## (0001) face of beta-Si₃N₄ carrying 6.0 NH₂ and 6.0 NH groups per square nanometer, etch step (*N)2(*NH)Si(CF3) + HF(g) → (*N)2(*NH)SiF + CHF3(g) (HF replacing CF3), periodic slab with a lateral area of 1.50 nm²
r2SCAN+rVV10 results
ZPE correction to E_a (adsorbed state → TS): -0.09 eV
ZPE(TS) − ZPE(separated reactants): -0.05 eV
zero-point energy term in the adsorption energy of the pre-reaction complex: 0.04 eV
change in zero-point energy from isolated reactants to isolated products: 0.13 eV

## Ge(100)-(2×1), with one H on each dimer atom, etch step (*Ge)2(*GeH)GeBr + HF(g) → (*Ge)2GeBrF + *GeH2 (HF breaking the Ge-Ge dimer bond), 1.28 nm² cell
r2SCAN+rVV10 results
ZPE correction to E_a (adsorbed state → TS): -0.08 eV
ZPE(TS) − ZPE(separated reactants): -0.03 eV
zero-point energy term in the adsorption energy of the pre-reaction complex: 0.06 eV
ZPE(product) − ZPE(separated reactants): 0.01 eV

## amorphous SiO₂ with an areal OH density of 4.1 groups/nm², reaction O-H* + O-SbCl2* → (O)2SbCl* + HCl (later ligand exchange; following O-H* + SbCl3 → O-SbCl2* + HCl; the grafted Sb is bonded to one O of the surface), 1.45 nm² slab cell
r2SCAN+rVV10 results
remark: one patch of a glass that a learned potential made
ZPE correction to the barrier: -0.01 eV
zero-point energy correction to the reaction energy to the separated products: -0.14 eV